Calculated properties

Compound, Symmetry, Functional, Lattice constant a [Å], Lattice constant b [Å], Lattice constant c [Å], Density [g/cm³], Mean distance to the nearest neighbour [Å], Β of the conventional cell [°]
monoclinic Pt4Zn3Ge3, "P2/m, monoclinic", PBE, 5.375, 4.241, 7.461, 11.66, 2.552, 90.16